Compound, Space group, Case, Functional, Result
Cd3BeS4, I-42m, -, DD-RSH-CAM with spin-orbit coupling, "calculated smallest vertical gap relative to the band gap Eg, both from DD-RSH-CAM 0.00 eV"
RbY(SeO4)2, "P-3m1, No. 164", -, r2SCAN+rVV10, bulk modulus B0 30 GPa
Zn2SiS4, I-4, temperature: 300, r2SCAN, "κL along the highest-κ direction at 300 K (r2SCAN, BTE) 11.24 W m⁻¹ K⁻¹; r2SCAN-BTE orientationally averaged lattice thermal conductivity at 300 K in the isotopically pure limit 11.34 W m⁻¹ K⁻¹; τ_4ph⁻¹/τ_tot⁻¹ for heat-carrying modes (r2SCAN-BTE, T = 300 K) 6.4 %; cutoff MFP giving half of the total lattice thermal conductivity at 300 K by the BTE with the r2SCAN meta-GGA 202.3 nm; lattice contribution to the thermal conductivity along a at 300 K (Boltzmann transport, r2SCAN functional) 11.24 W m⁻¹ K⁻¹; phonon thermal conductivity along b at 300 K from r²SCAN Boltzmann transport calculations 11.24 W m⁻¹ K⁻¹"
LaTlSn2, "P4/mmm, No. 123", -, r2SCAN+rVV10, magnetic moment per atom 0.00 μB/atom
Mn3FeSi4, "R3, No. 146", -, r2SCAN, bulk modulus B0 191 GPa
lithium thioantimonate (Li3SbS4), "Pmn21, No. 31", -, r2SCAN, G 14 GPa; Young's modulus 36 GPa
Rb2InGe4As7, Cm, -, r2SCAN+rVV10, G 18 GPa; Young's modulus 42 GPa
KFe2S3, "Cmcm, No. 63", -, r2SCAN, G 11 GPa; Young's modulus 29 GPa